With DFT-r2SCAN, we obtain for TiNb15 (Pm-3m) a volume of 18 Å³/atom.